We ran RPBE//rev-vdW-DF2 on Ru(CO)3 adsorbed on Ru(10-11) (remark: the same calculation in rev-vdW-DF2 missed its lab check; a ligand is bound by another atom than usual) and found that its formation energy (against Ru(s), CH4(g), H2O(g) and H2(g)) is 4.81 eV.